amorphous SiCN:H with a hydrogen content of 39 at.% (simulation cell Si36N22C28H54), one CO molecule | transition-state theory on rev-vdW-DF2 on r2SCAN+rVV10 geometries (remark: not checked against measurements; the glass is a bond-switching model; for the intact gas, which may also react with the glass; uncertain by an order of magnitude or more; a real film may be far more permeable; in some cells the gas only turns or shifts at the saddle) | log10 of the permeation coefficient in mol/(m·s·Pa) (low-pressure limit, 25 °C, median of 5 cells): -23.4 | log10 of the permeation coefficient in mol/(m·s·Pa) (low-pressure limit, 200 °C, median of 5 cells): -20.4 | log10 of the permeation coefficient in mol/(m·s·Pa) (low-pressure limit, 400 °C, median of 5 cells): -18.8
regular-density glassy SiO2 (structure created by bond switching), one Ne atom | transition-state theory on PBE0-D3(BJ) on r2SCAN+rVV10 geometries (remark: the same calculation in r2SCAN+rVV10 missed its lab check on average over such films; the glass is a bond-switching model; uncertain by an order of magnitude or more; this model of silica is too open, and so too permeable; in some cells the top is approximate, as no saddle converged) | log10 of the permeation coefficient in mol/(m·s·Pa) (low-pressure limit, 25 °C, median of 5 cells): -18.4 | log10 of the permeation coefficient in mol/(m·s·Pa) (low-pressure limit, 200 °C, median of 5 cells): -16.7 | log10 of the permeation coefficient in mol/(m·s·Pa) (low-pressure limit, 400 °C, median of 5 cells): -15.8 | log10 of the permeation coefficient in mol/(m·s·Pa) (low-pressure limit, 900 °C, median of 5 cells): -14.8
BPSG dielectric containing three boron and two phosphorus atoms per 14 silicon atoms (represented by Si28B6P4O75), one H2 molecule | transition-state theory on r2SCAN+rVV10 (remark: not checked against measurements; the glass is a bond-switching model; uncertain by an order of magnitude or more; a real film may be far more permeable; in some cells one of the path's saddles is unconfirmed, so the barrier may be too low) | log10 of the permeation coefficient in mol/(m·s·Pa) (low-pressure limit, 25 °C, median of 5 cells): -18.1 | log10 of the permeation coefficient in mol/(m·s·Pa) (low-pressure limit, 200 °C, median of 5 cells): -16.1 | log10 of the permeation coefficient in mol/(m·s·Pa) (low-pressure limit, 400 °C, median of 5 cells): -15.1 | log10 of the permeation coefficient in mol/(m·s·Pa) (low-pressure limit, 900 °C, median of 5 cells): -13.9
SiBCN (amorphous, 8 at% H, model formula Si28B24N54C8H10), one CO2 molecule, at the limiting constriction of one cell, ringed by 5 Si, 4 B, 1 C and 8 N atoms, centre 1.32 Å from the nearest atom of the unperturbed matrix, nearest contact O–H at 2.04 Å | transition-state theory on r2SCAN+rVV10 (remark: not checked against measurements; the glass is a bond-switching model; for the intact gas, which may also react with the glass; uncertain by an order of magnitude or more; a real film may be far more permeable) | log₁₀[P/(mol m⁻¹ s⁻¹ Pa⁻¹)] (that cell, dilute gas, 200 °C): -23.9 | log₁₀[P/(mol m⁻¹ s⁻¹ Pa⁻¹)] (that cell, dilute gas, 400 °C): -21.4
p-OSG (SiCOH) with 2 CH3 per 3 Si (cell composition Si27C18O45H54), one Cl2 molecule, at the migration bottleneck of one glass model, centred 2.9 Å from the nearest atom before gas insertion, tightest contact 3.04 Å from guest Cl to host H | transition-state theory on r2SCAN+rVV10 (remark: not checked against measurements; the glass is a bond-switching model; may hold only below about 10^4 Pa; for the intact gas, which may also react with the glass; what the saddle joins is unconfirmed; one of the path's saddles is unconfirmed, so the barrier may be too low; the top is approximate, as no saddle converged; uncertain by an order of magnitude or more; a real film may be far more permeable) | log₁₀[P/(mol m⁻¹ s⁻¹ Pa⁻¹)] (that cell, dilute gas, 25 °C): -10.1
Al3O3N glass, one Ar atom | transition-state theory on PBE0-D3(BJ) on r2SCAN+rVV10 geometries (remark: not checked against measurements; a learned potential made the glass; uncertain by an order of magnitude or more; a real film may be far more permeable; in some cells one of the path's saddles is unconfirmed, so the barrier may be too low, or a lower path may be missing) | log10 of the permeation coefficient in mol/(m·s·Pa) (low-pressure limit, 25 °C, median of 5 cells): -106.3 | log10 of the permeation coefficient in mol/(m·s·Pa) (low-pressure limit, 200 °C, median of 5 cells): -72.0 | log10 of the permeation coefficient in mol/(m·s·Pa) (low-pressure limit, 400 °C, median of 5 cells): -54.7
amorphous HfSiO4, one He atom, at one cell's bottleneck, in a ring of 2 Hf, 3 Si and 5 O atoms, centred 2.28 Å from the nearest atom of the undisturbed glass, closest contact He to O 2.39 Å | transition-state theory on r2SCAN+rVV10 (remark: not checked against measurements; a learned potential made the glass; uncertain by an order of magnitude or more; a real film may be far more permeable) | log₁₀[P/(mol m⁻¹ s⁻¹ Pa⁻¹)] (that cell, dilute gas, 25 °C): -17.5 | log₁₀[P/(mol m⁻¹ s⁻¹ Pa⁻¹)] (that cell, dilute gas, 200 °C): -15.9 | log₁₀[P/(mol m⁻¹ s⁻¹ Pa⁻¹)] (that cell, dilute gas, 400 °C): -15.1 | log₁₀[P/(mol m⁻¹ s⁻¹ Pa⁻¹)] (that cell, dilute gas, 900 °C): -14.2
amorphous silicon oxycarbide with 9% C and no H (modelled as Si42C10O64), one NO molecule | transition-state theory on r2SCAN on r2SCAN+rVV10 geometries (remark: not checked against measurements; the glass is a bond-switching model; the search can miss sites where the gas takes an electron or reacts; uncertain by an order of magnitude or more; a real film may be far more permeable; in some cells what the saddle joins is unconfirmed, or the top is approximate, as no saddle converged, or the barrier is only a lower bound for its path) | log10 of the permeation coefficient in mol/(m·s·Pa) (low-pressure limit, 25 °C, median of 5 cells): -24.9 | log10 of the permeation coefficient in mol/(m·s·Pa) (low-pressure limit, 200 °C, median of 5 cells): -21.4 | log10 of the permeation coefficient in mol/(m·s·Pa) (low-pressure limit, 400 °C, median of 5 cells): -19.5 | log10 of the permeation coefficient in mol/(m·s·Pa) (low-pressure limit, 900 °C, median of 5 cells): -17.5
phosphosilicate glass with one P to eight Si (modelled as Si32P4O74), one NO molecule, at one cell's bottleneck, in a ring of 9 Si, 1 P and 10 O atoms, centred 2.04 Å from the nearest atom of the undisturbed glass, closest contact N to O 2.55 Å | transition-state theory on r2SCAN+rVV10 (remark: not checked against measurements; the glass is a bond-switching model; the search can miss sites where the gas takes an electron or reacts; uncertain by an order of magnitude or more; a real film may be far more permeable) | log₁₀[P/(mol m⁻¹ s⁻¹ Pa⁻¹)] (that cell, dilute gas, 25 °C): -25.1 | log₁₀[P/(mol m⁻¹ s⁻¹ Pa⁻¹)] (that cell, dilute gas, 200 °C): -21.6 | log₁₀[P/(mol m⁻¹ s⁻¹ Pa⁻¹)] (that cell, dilute gas, 400 °C): -19.8 | log₁₀[P/(mol m⁻¹ s⁻¹ Pa⁻¹)] (that cell, dilute gas, 900 °C): -17.8
Si30C10O55H30 supercell representing OSG (SiCOH) with 1 terminal methyl per 3 Si, one NH3 molecule, at the migration bottleneck of one glass model, centred 2.13 Å from the nearest atom before gas insertion, tightest contact 1.85 Å from guest H to host O | transition-state theory on r2SCAN+rVV10 (remark: not checked against measurements; the glass is a bond-switching model; what the saddle joins is unconfirmed; a lower path may be missing; the top is approximate, as no saddle converged; uncertain by an order of magnitude or more; a real film may be far more permeable) | log₁₀[P/(mol m⁻¹ s⁻¹ Pa⁻¹)] (that cell, dilute gas, 200 °C): -17.0 | log₁₀[P/(mol m⁻¹ s⁻¹ Pa⁻¹)] (that cell, dilute gas, 400 °C): -16.4
TiO2 glass, one H2 molecule, at the migration bottleneck of one glass model, inside a ring with 5 Ti and 5 O members, centred 1.11 Å from the nearest atom before gas insertion, tightest contact 1.98 Å from guest H to host O | transition-state theory on r2SCAN+rVV10 (remark: not checked against measurements; a learned potential made the glass; for the intact gas, which may also react with the glass; uncertain by an order of magnitude or more; a real film may be far more permeable) | log₁₀[P/(mol m⁻¹ s⁻¹ Pa⁻¹)] (that cell, dilute gas, 25 °C): -40.0 | log₁₀[P/(mol m⁻¹ s⁻¹ Pa⁻¹)] (that cell, dilute gas, 200 °C): -30.2 | log₁₀[P/(mol m⁻¹ s⁻¹ Pa⁻¹)] (that cell, dilute gas, 400 °C): -25.3
SiN:H (amorphous, H content 20 at.%, model Si44N62H26), one H2 molecule | transition-state theory on PBE0-D3(BJ) on r2SCAN+rVV10 geometries (remark: not checked against measurements; the glass is a bond-switching model; uncertain by an order of magnitude or more; a real film may be far more permeable) | log10 of the permeation coefficient in mol/(m·s·Pa) (low-pressure limit, 25 °C, median of 5 cells): -28.9 | log10 of the permeation coefficient in mol/(m·s·Pa) (low-pressure limit, 200 °C, median of 5 cells): -23.2 | log10 of the permeation coefficient in mol/(m·s·Pa) (low-pressure limit, 400 °C, median of 5 cells): -20.3
Ga2O3 glass, one H2 molecule | transition-state theory on rev-vdW-DF2 on r2SCAN+rVV10 geometries (remark: not checked against measurements; a learned potential made the glass; for the intact gas, which may also react with the glass; uncertain by an order of magnitude or more; a real film may be far more permeable) | log10 of the permeation coefficient in mol/(m·s·Pa) (low-pressure limit, 25 °C, median of 5 cells): -46.6 | log10 of the permeation coefficient in mol/(m·s·Pa) (low-pressure limit, 200 °C, median of 5 cells): -34.4 | log10 of the permeation coefficient in mol/(m·s·Pa) (low-pressure limit, 400 °C, median of 5 cells): -28.2
SiOCN (amorphous, 11 at% H, model formula Si40O40N18C10H14), one CO molecule, at one cell's bottleneck, in a ring of 11 Si, 1 C, 3 N and 7 O atoms, centred 2.24 Å from the nearest atom of the undisturbed glass, closest contact C to H 2.34 Å | transition-state theory on r2SCAN+rVV10 (remark: not checked against measurements; the glass is a bond-switching model; for the intact gas, which may also react with the glass; uncertain by an order of magnitude or more; a real film may be far more permeable) | log₁₀[P/(mol m⁻¹ s⁻¹ Pa⁻¹)] (that cell, dilute gas, 25 °C): -17.7 | log₁₀[P/(mol m⁻¹ s⁻¹ Pa⁻¹)] (that cell, dilute gas, 200 °C): -16.8 | log₁₀[P/(mol m⁻¹ s⁻¹ Pa⁻¹)] (that cell, dilute gas, 400 °C): -16.2
C96H54 model of a-C:H at 36 at% H, one CO2 molecule | transition-state theory on r2SCAN+rVV10 (remark: not checked against measurements; the glass is a bond-switching model; for the intact gas, which may also react with the glass; uncertain by an order of magnitude or more; a real film may be far more permeable) | log10 of the permeation coefficient in mol/(m·s·Pa) (low-pressure limit, 200 °C, median of 5 cells): -36.3 | log10 of the permeation coefficient in mol/(m·s·Pa) (low-pressure limit, 400 °C, median of 5 cells): -30.3
Al2O3 glass, one H2 molecule, at the migration bottleneck of one glass model, inside a ring with 4 Al and 4 O members, centred 1.88 Å from the nearest atom before gas insertion, tightest contact 1.99 Å from guest H to host O | transition-state theory on r2SCAN+rVV10 (remark: not checked against measurements; a learned potential made the glass; uncertain by an order of magnitude or more; a real film may be far more permeable) | log₁₀[P/(mol m⁻¹ s⁻¹ Pa⁻¹)] (that cell, dilute gas, 25 °C): -50.8 | log₁₀[P/(mol m⁻¹ s⁻¹ Pa⁻¹)] (that cell, dilute gas, 200 °C): -37.1 | log₁₀[P/(mol m⁻¹ s⁻¹ Pa⁻¹)] (that cell, dilute gas, 400 °C): -30.2
Al2SiO5 glass, one H2O molecule, single-cell bottleneck in a ring containing 3 aluminum, 4 silicon and 7 oxygen atoms, center-to-nearest-atom distance 1.45 Å in the pristine glass, closest approach 1.71 Å between H and O | transition-state theory on r2SCAN+rVV10 (remark: not checked against measurements; a learned potential made the glass; for the intact gas, which may also react with the glass; uncertain by an order of magnitude or more; a real film may be far more permeable) | log₁₀[P/(mol m⁻¹ s⁻¹ Pa⁻¹)] (that cell, dilute gas, 200 °C): -28.4 | log₁₀[P/(mol m⁻¹ s⁻¹ Pa⁻¹)] (that cell, dilute gas, 400 °C): -24.8 | log₁₀[P/(mol m⁻¹ s⁻¹ Pa⁻¹)] (that cell, dilute gas, 900 °C): -21.0
a-SiO2 with OH:Si = 1:6 (Si36O75H6 cell), one Ar atom | transition-state theory on r2SCAN+rVV10 (remark: not checked against measurements; the glass is a bond-switching model; uncertain by an order of magnitude or more; a real film may be far more permeable) | log10 of the permeation coefficient in mol/(m·s·Pa) (low-pressure limit, 25 °C, median of 5 cells): -29.5 | log10 of the permeation coefficient in mol/(m·s·Pa) (low-pressure limit, 200 °C, median of 5 cells): -23.8 | log10 of the permeation coefficient in mol/(m·s·Pa) (low-pressure limit, 400 °C, median of 5 cells): -20.9
Nb2O5 glass, one Ne atom | transition-state theory on PBE0-D3(BJ) on r2SCAN+rVV10 geometries (remark: not checked against measurements; a learned potential made the glass; uncertain by an order of magnitude or more; a real film may be far more permeable; in some cells the top is approximate, as no saddle converged) | log10 of the permeation coefficient in mol/(m·s·Pa) (low-pressure limit, 25 °C, median of 5 cells): -31.9 | log10 of the permeation coefficient in mol/(m·s·Pa) (low-pressure limit, 200 °C, median of 5 cells): -25.1 | log10 of the permeation coefficient in mol/(m·s·Pa) (low-pressure limit, 400 °C, median of 5 cells): -21.7
amorphous SiO_x (x = 1.5) in a supercell of composition Si44O66, one H2O molecule, at the migration bottleneck of one glass model, inside a ring with 10 Si and 9 O members, centred 2.52 Å from the nearest atom before gas insertion, tightest contact 1.76 Å from guest H to host O | transition-state theory on r2SCAN+rVV10 (remark: not checked against measurements; the glass is a bond-switching model; may hold only below about 10^2 Pa; uncertain by an order of magnitude or more; a real film may be far more permeable) | log₁₀[P/(mol m⁻¹ s⁻¹ Pa⁻¹)] (that cell, dilute gas, 25 °C): -13.1
amorphous SiO_x (x = 1.75) in a supercell of composition Si40O70, one Ar atom | transition-state theory on PBE0-D3(BJ) on r2SCAN+rVV10 geometries (remark: not checked against measurements; the glass is a bond-switching model; may hold only below about 10^5 Pa; uncertain by an order of magnitude or more; a real film may be far more permeable) | log10 of the permeation coefficient in mol/(m·s·Pa) (low-pressure limit, 25 °C, median of 5 cells): -36.0
Si32C16O48H32 model of organosilicate glass (SiCOH) in which one bridge in four is CH2, one CH4 molecule | transition-state theory on r2SCAN on r2SCAN+rVV10 geometries (remark: not checked against measurements; the glass is a bond-switching model; uncertain by an order of magnitude or more; a real film may be far more permeable; in some cells one of the path's saddles is unconfirmed, so the barrier may be too low) | log10 of the permeation coefficient in mol/(m·s·Pa) (low-pressure limit, 25 °C, median of 5 cells): -34.9 | log10 of the permeation coefficient in mol/(m·s·Pa) (low-pressure limit, 200 °C, median of 5 cells): -27.4 | log10 of the permeation coefficient in mol/(m·s·Pa) (low-pressure limit, 400 °C, median of 5 cells): -23.5
hydrogenated amorphous silicon-carbon alloy (a-SiC:H) with 42 at.% H (model composition Si40C44H60), one Ar atom | transition-state theory on r2SCAN on r2SCAN+rVV10 geometries (remark: not checked against measurements; the glass is a bond-switching model; uncertain by an order of magnitude or more; a real film may be far more permeable; in some cells the top is approximate, as no saddle converged) | log10 of the permeation coefficient in mol/(m·s·Pa) (low-pressure limit, 25 °C, median of 5 cells): -55.8 | log10 of the permeation coefficient in mol/(m·s·Pa) (low-pressure limit, 200 °C, median of 5 cells): -40.4 | log10 of the permeation coefficient in mol/(m·s·Pa) (low-pressure limit, 400 °C, median of 5 cells): -32.6
hydrogenated amorphous silicon carbonitride (SiCN:H) with 21% H (modelled as Si46N32C26H28), one He atom, at one cell's bottleneck, in a ring of 6 Si, 4 C and 2 N atoms, centred 1.35 Å from the nearest atom of the undisturbed glass, closest contact He to H 1.80 Å | transition-state theory on r2SCAN+rVV10 (remark: not checked against measurements; the glass is a bond-switching model; uncertain by an order of magnitude or more; a real film may be far more permeable) | log₁₀[P/(mol m⁻¹ s⁻¹ Pa⁻¹)] (that cell, dilute gas, 25 °C): -35.8 | log₁₀[P/(mol m⁻¹ s⁻¹ Pa⁻¹)] (that cell, dilute gas, 200 °C): -27.6 | log₁₀[P/(mol m⁻¹ s⁻¹ Pa⁻¹)] (that cell, dilute gas, 400 °C): -23.4
Si2N2O glass, one N2 molecule | transition-state theory on rev-vdW-DF2 on r2SCAN+rVV10 geometries (remark: not checked against measurements; a learned potential made the glass; for the intact gas, which may also react with the glass; uncertain by an order of magnitude or more; a real film may be far more permeable) | log10 of the permeation coefficient in mol/(m·s·Pa) (low-pressure limit, 25 °C, median of 5 cells): -88.3 | log10 of the permeation coefficient in mol/(m·s·Pa) (low-pressure limit, 200 °C, median of 5 cells): -61.4 | log10 of the permeation coefficient in mol/(m·s·Pa) (low-pressure limit, 400 °C, median of 5 cells): -47.7 | log10 of the permeation coefficient in mol/(m·s·Pa) (low-pressure limit, 900 °C, median of 5 cells): -33.7
Si4O5N2 glass, one HF molecule, at the migration bottleneck of one glass model, centred 1.86 Å from the nearest atom before gas insertion, tightest contact 1.43 Å from guest H to host O | transition-state theory on r2SCAN+rVV10 (remark: not checked against measurements; a learned potential made the glass; for the intact gas, which may also react with the glass; the gas reacts beyond the saddle; uncertain by an order of magnitude or more; a real film may be far more permeable) | log₁₀[P/(mol m⁻¹ s⁻¹ Pa⁻¹)] (that cell, dilute gas, 200 °C): -17.9 | log₁₀[P/(mol m⁻¹ s⁻¹ Pa⁻¹)] (that cell, dilute gas, 400 °C): -17.1 | log₁₀[P/(mol m⁻¹ s⁻¹ Pa⁻¹)] (that cell, dilute gas, 900 °C): -16.1